[a collision-limit estimate on CCSD(T)//PBE0-D3(BJ)] the gas-phase reaction RhH(PF3)4 → RhH(PF3)3 + PF3 (remark: not checked against measurements): upper bound on log10(k∞/s⁻¹) at 200 °C = 5.5, upper bound on log10(k∞/s⁻¹) at 300 °C = 8.1, upper bound on log10(k∞/s⁻¹) at 400 °C = 9.8
[a collision-limit estimate on ωB97M-V//PBE0-D3(BJ)] the gas-phase reaction Hf(NMe2)3(acac) → Hf(NMe2)2(acac) + NMe2, acac: acetylacetonato (remark: not checked against measurements): upper bound on log10(k∞/s⁻¹) at 200 °C = -14.0, upper bound on log10(k∞/s⁻¹) at 300 °C = -8.0, upper bound on log10(k∞/s⁻¹) at 400 °C = -3.8
[a collision-limit estimate on ωB97M-V//PBE0-D3(BJ)] gas-phase reaction W(CO)5(PH3) → W(CO)5 + PH3 (remark: not checked against measurements): upper bound on log10(k∞/s⁻¹) at 200 °C = -0.2, upper bound on log10(k∞/s⁻¹) at 300 °C = 2.9, upper bound on log10(k∞/s⁻¹) at 400 °C = 5.1
[a collision-limit estimate on ωB97M-V//PBE0-D3(BJ)] the gas-phase reaction MoCl4(NCMe)2 → MoCl3(NCMe)2 + Cl, NCMe: acetonitrile (remark: not checked against measurements; a ground state's spin is unsure): upper bound on log10(k∞/s⁻¹) at 200 °C = -12.3, upper bound on log10(k∞/s⁻¹) at 300 °C = -7.2, upper bound on log10(k∞/s⁻¹) at 400 °C = -3.5
[a collision-limit estimate on ωB97M-V//PBE0-D3(BJ)] gas-phase reaction Mg(OAc)2 → Mg(OAc) + OAc (remark: not checked against measurements): upper bound on log10(k∞/s⁻¹) at 200 °C = -41.4, upper bound on log10(k∞/s⁻¹) at 300 °C = -30.7, upper bound on log10(k∞/s⁻¹) at 400 °C = -23.2
[a collision-limit estimate on ωB97M(2)//PBE0-D3(BJ)] the gas-phase reaction Y(Me-amd)3 → Y(Me-amd)2 + Me-amd, Me-amd: N,N'-dimethylacetamidinato (remark: not checked against measurements): upper bound on log10(k∞/s⁻¹) at 200 °C = -32.5, upper bound on log10(k∞/s⁻¹) at 300 °C = -23.2, upper bound on log10(k∞/s⁻¹) at 400 °C = -16.7
[a collision-limit estimate on ωB97M-V//PBE0-D3(BJ)] gas-phase reaction TaCpCl4 → TaCl4 + Cp (remark: not checked against measurements): upper bound on log10(k∞/s⁻¹) at 200 °C = -9.8, upper bound on log10(k∞/s⁻¹) at 300 °C = -4.6, upper bound on log10(k∞/s⁻¹) at 400 °C = -1.0
[a collision-limit estimate on ωB97M(2)//PBE0-D3(BJ)] the gas-phase reaction AlF3(py) → AlF3 + pyridine, py: pyridine (remark: not checked against measurements): upper bound on log10(k∞/s⁻¹) at 200 °C = -1.6, upper bound on log10(k∞/s⁻¹) at 300 °C = 1.8
[a collision-limit estimate on ωB97M(2)//PBE0-D3(BJ)] the gas-phase reaction LaCp2Et → LaCp2 + Et (remark: not checked against measurements): upper bound on log10(k∞/s⁻¹) at 200 °C = -9.1, upper bound on log10(k∞/s⁻¹) at 300 °C = -4.2, upper bound on log10(k∞/s⁻¹) at 400 °C = -0.7
[a collision-limit estimate on r²SCAN-D4//PBE0-D3(BJ)] gas-phase reaction Hf(NMe2)(OMe)3 → Hf(NMe2)(OMe)2 + OMe (remark: not checked against measurements): upper bound on log10(k∞/s⁻¹) at 300 °C = -23.5
[a collision-limit estimate on CCSD(T)//PBE0-D3(BJ)] gas-phase reaction [InMe2(OAc)]2 → 2 InMe2(OAc) (remark: not checked against measurements): upper bound on log10(k∞/s⁻¹) at 200 °C = 9.7, upper bound on log10(k∞/s⁻¹) at 300 °C = 11.5, upper bound on log10(k∞/s⁻¹) at 400 °C = 12.7
[a collision-limit estimate on r²SCAN-D4//PBE0-D3(BJ)] gas-phase reaction [BMe2(OAc)]2 → 2 BMe2(OAc) (remark: not checked against measurements): upper bound on log10(k∞/s⁻¹) at 200 °C = 12.9
[a collision-limit estimate on ωB97M(2)//PBE0-D3(BJ)] gas-phase reaction Ti(C5Me5)H3 → Ti(C5Me5)H2 + H (remark: not checked against measurements; a structure keeps a stray imaginary mode): upper bound on log10(k∞/s⁻¹) at 200 °C = -9.9, upper bound on log10(k∞/s⁻¹) at 300 °C = -5.1, upper bound on log10(k∞/s⁻¹) at 400 °C = -1.8
[a collision-limit estimate on PBE0-D3(BJ)] the gas-phase reaction TaCl5(AsH3) → TaCl5 + AsH3 (remark: not checked against measurements): upper bound on log10(k∞/s⁻¹) at 200 °C = 11.8, upper bound on log10(k∞/s⁻¹) at 300 °C = 12.7
[a collision-limit estimate on CCSD(T)//PBE0-D3(BJ)] gas-phase reaction Si(OMe)3(Me-amd) → Si(OMe)3 + Me-amd, Me-amd: N,N'-dimethylacetamidinato (remark: not checked against measurements; the program warned about an electronic state): upper bound on log10(k∞/s⁻¹) at 200 °C = -27.2, upper bound on log10(k∞/s⁻¹) at 300 °C = -18.9, upper bound on log10(k∞/s⁻¹) at 400 °C = -13.0
[a collision-limit estimate on ωB97M(2)//PBE0-D3(BJ)] gas-phase reaction MoCl5(NCMe) → MoCl5 + MeCN, NCMe: acetonitrile (remark: not checked against measurements): upper bound on log10(k∞/s⁻¹) at 200 °C = 10.1, upper bound on log10(k∞/s⁻¹) at 300 °C = 11.4, upper bound on log10(k∞/s⁻¹) at 400 °C = 12.3